{"compound": "Si vacancy with added 2 H near the interface of SiO2 on the polar faces of 4H-SiC", "system": "0.7 Å deep in 4H-SiC, interface 1, Si-face (0001) 4H-SiC/SiO₂", "method": "HISS", "remark": "one site in one model; the defect moves or rebonds away from this site; includes a wider rearrangement of the stack; not checked against measurements", "binding energy (positive if bound) relative to 2 free H atoms (Fermi level at mid-gap of 4H-SiC) [eV]": 6.99}
{"compound": "an O vacancy with added 2 H near the interface of amorphous HfO2 on amorphous SiO2", "system": "1.5 Å into the amorphous SiO2 from interface 1", "method": "hybrid DFT (HSE06)", "remark": "one site in one model; the passivant doesn't stay bonded at the defect; includes a wider rearrangement of the stack; an unsure charge correction; its depth differs with its charge; not checked against measurements", "binding energy (positive if bound) relative to 2 free H atoms (Fermi level at the VBM of amorphous HfO2) [eV]": 10.13}